First-principles data

Cu₃In₂O₆Sc [C2/m, monoclinic], (010) facet, 4.9 Å thin film by r2SCAN => specific surface energy 1.13 J m⁻²
MnNiTe₂ [R3̄m, rhombohedral], (112̄0) facet, 3.8 Å thin film by PBEsol (remark: doubtful) => specific surface energy 0.57 J m⁻²
rutile GeO2 [P42/mnm], (001) surface, 5.8 Å film by PBE (remark: doubtful: it includes the strain energy of another functional's geometry) => specific surface energy 0.84 J m⁻²
FeGe₄Mn [I422, tetragonal], (100) facet, 8.9 Å thin film by MACE-MPA-0 (machine-learned potential) => specific surface energy 1.12 J m⁻²
EuGe2-type calcium disilicide, (112̄0) facet, 11.6 Å thin film by PBEsol => specific surface energy 0.86 J m⁻²
bcc iron [Im3̄m, cubic], (111) facet, 4.8 Å thin film by optB88-vdW (remark: doubtful: it includes the strain energy of another functional's geometry) => specific surface energy 3.19 J m⁻² [observed: Fe (δ, Im-3m): mean surface energy 2.22 J/m² (high temperature, near melting point)]
CN₂Nb₃ [Amm2, orthorhombic], (010) facet, 18.3 Å thin film by PET-MAD-S 1.6 (machine-learned potential) => specific surface energy 3.02 J m⁻²
potassium (K) [Im3̄m, cubic], (111) facet, 9.0 Å thin film by PBE (remark: doubtful: it includes the strain energy of another functional's geometry) => specific surface energy 0.13 J m⁻² [observed: K (bcc, Im-3m): mean surface energy 0.149 J/m²]